DFT results

Formula	Symmetry	Case	Functional	Remark	³³S nuclear quadrupole coupling constant [MHz]	Nuclear quadrupole coupling asymmetry η	Atomic spin population (Voronoi partitioning) [electrons]	s-projected spin magnetization within the atom's PAW sphere [electrons]	N_p↑ − N_p↓ in the atom's PAW sphere [electrons]	d-orbital spin population in the atom's PAW sphere [electrons]
wurtzite zinc oxide	P63mc	V_O-S_O associate, charge +1, spin 1/2, about Cs symmetry, nucleus: S with 4 Zn at 2.24 to 2.30 Å, part of the defect, 2.24 Å from the atom with the most spin	hybrid DFT (HSE06)	this charge is never the stable one	-5.85	0.10	0.047	0.004	0.030	0.001